Computed values

Compound  Symmetry  Case  Functional  Remark  Result
SrCa₅Pt₃Li₃ intermetallic  #8  at 1 GPa  TM  doubtful: the average over energy may be far from the value at the Fermi level itself, and can even change the other way  DOS near E_F (about ±0.4 eV) 0.548 states/eV per atom
VMnFeMg intermetallic  #216  -  DFT (LDA)  doubtful  DOS near E_F (about ±0.4 eV) 1.171 states/eV per atom; spin polarization ratio near the Fermi energy -29.90 %; highest spin moment of any atom 2.673 Bohr magnetons
TiCoIrAl intermetallic  #93  -  DFT-PBEsol  -  DOS near E_F (about ±0.4 eV) 0.571 states/eV per atom; spin polarization ratio near the Fermi energy 20.58 %; polycrystalline shear modulus in the Voigt-Reuss-Hill approximation 87.58 GPa; E_Hill 230.8 GPa; elastic stiffness constant C11 285.4 GPa; elastic stiffness constant C12 175.7 GPa
cobalt selenide (Co₉Se₈)  #225  -  DFT-PBEsol  -  DOS near E_F (about ±0.4 eV) 0.537 states/eV per atom
Ta₃Co₇MoAl intermetallic  #156  -  HSEsol  -  DOS near E_F (about ±0.4 eV) 0.493 states/eV per atom; spin polarization ratio near the Fermi energy 7.54 %; highest spin moment of any atom 2.196 Bohr magnetons
calcium lanthanum yttrium telluride (CaLaY₂Te₄)  #74  Imma ordering, 62% unlike pairs  optB86b-vdW  -  DOS near E_F (about ±0.4 eV) 0.572 states/eV per atom
W2CoIr  Pmma  -2.25% biaxial strain in the (010) plane, other dimensions held  DFT-PBEsol  -  DOS near E_F (about ±0.4 eV) 0.731 states/eV per atom; strain energy per atom 37.14 meV per atom; average in-plane normal stress (+ tensile, − compressive) -19.95 GPa
hafnium cobalt silicide (HfCoSi)  #62  biaxially strained by +2% in the (010) plane  DFT-PBEsol  -  DOS near E_F (about ±0.4 eV) 0.697 states/eV per atom; strain energy per atom 10.45 meV per atom; average in-plane normal stress (+ tensile, − compressive) 5.834 GPa
ordered PtS₁.₅Te₀.₅  #2  at 2 GPa  OFR2  -  DOS near E_F (about ±0.4 eV) 0.230 states/eV per atom
NbSn₄S₆Se₄  #156  +3.6% shear deformation between [112̄0] and [11̄00]  r²SCAN+D3(BJ)  -  DOS near E_F (about ±0.4 eV) 0.172 states/eV per atom; strain energy per atom 4.689 meV per atom; shear stress component 1.768 GPa
ordered Sn₀.₅Ge₁.₅C₅  #160  -  DFT-HSE06  -  DOS near E_F (about ±0.4 eV) 0.062 states/eV per atom
ordered Zr₀.₂Ti₀.₈Se₂  #164  -  DFT (LDA)  -  DOS near E_F (about ±0.4 eV) 0.391 states/eV per atom
Ti₂WCN₂  #107  at 8 GPa  DFT-HSE06  -  DOS near E_F (about ±0.4 eV) 0.286 states/eV per atom
InB₆N₄Sb₃  #44  -  DFT (LDA)  -  DOS near E_F (about ±0.4 eV) 0.140 states/eV per atom
Pd4In3  R-3  +2.25% uniaxial strain along [1-100], other dimensions held  r²SCAN+D3(BJ)-ATM  -  DOS near E_F (about ±0.4 eV) 0.347 states/eV per atom
La₈AsP₃Sb₄  #139  with the lattice vectors of Y₈AsP₃Sb₄  DFT-HSE06  -  DOS near E_F (about ±0.4 eV) 0.110 states/eV per atom
W₂Re₂S₅Te₃  #156  biaxially strained by +2% in the (0001) plane  rev-vdW-DF2  -  DOS near E_F (about ±0.4 eV) 0.408 states/eV per atom; strain energy per atom 9.753 meV per atom; average in-plane normal stress (+ tensile, − compressive) 3.746 GPa
Ti₃VC₂P₂  #164  -  DFT (LDA)  -  DOS near E_F (about ±0.4 eV) 0.460 states/eV per atom
Nb2V2Cr6CoNi  P2/m  -  DFT-r2SCAN  -  DOS near E_F (about ±0.4 eV) 1.247 states/eV per atom
Zr₆CN₄O  #5  -  DFT-r2SCAN  -  DOS near E_F (about ±0.4 eV) 0.292 states/eV per atom
tantalum niobium nickel silicide (TaNbNi₂Si₂)  #31  at 12 GPa  DFT-r2SCAN  -  DOS near E_F (about ±0.4 eV) 0.536 states/eV per atom
Sb4MnSe8  R-3m  +1.6% biaxial strain in the (0001) plane  DFT-r2SCAN  -  DOS near E_F (about ±0.4 eV) 0.410 states/eV per atom; spin polarization ratio near the Fermi energy 11.36 %; highest spin moment of any atom 4.265 Bohr magnetons; strain energy per atom 3.407 meV per atom; average in-plane normal stress (+ tensile, − compressive) 1.323 GPa
Be₅Fe intermetallic  #216  non-spin-polarized  DFT-r2SCAN  -  DOS near E_F (about ±0.4 eV) 0.663 states/eV per atom; relative energy vs. the run started from ferromagnetic order 336.7 meV per Fe atom
CrPt₉Cu₂ intermetallic  #123  -  MS1  -  DOS near E_F (about ±0.4 eV) 0.879 states/eV per atom; spin polarization ratio near the Fermi energy 7.49 %; highest spin moment of any atom 2.632 Bohr magnetons